## GaSBr [Pmn21], Pb substitutional on Ga (Pb_{Ga}), substitution level 1/8
r²SCAN results
net spin moment of the cell: 1 μB
largest spin moment on one atom: 0.267 μB

## HgBi2 [P-3m1]
r2SCAN+D4 results
volume: 32.8 Å³ per atom

## Ag3Cu2Al3 [P3m1], neutral Al vacancy (next to 6 Ag and 6 Al), 32-atom cell
WC results
density of states within about 0.4 eV of the Fermi level: 0.302 states/eV per atom

## SnSb2Te4 [R-3m], Ga substitutional on Sn (Ga_{Sn}), substitution level 1/4
r2SCAN-L results
remark: doubtful: it includes the strain energy of another functional's geometry
substitution energy: 0.29 eV